{"compound": "amorphous-phase InGaZnO₄", "system": "H atom (neighbours Zn at 1.62 Å (which has 3 O), Zn at 1.75 Å (4 O); nearest O at 2.34 and 2.60 Å) at interstitial H (charge -1; as H on metal; nearest metals Zn at 1.6 Å, Zn at 1.8 Å, Ga at 2.6 Å, Zn at 2.7 Å and In at 3.2 Å)", "method": "LAK on r²SCAN geometries", "remark": "such values missed their lab check, which had only other elements; a learned potential made the glass; usually not the lowest form at this charge", "C_Q(²H) [MHz]": 0.066, "asymmetry parameter η of the electric field gradient tensor": 0.36}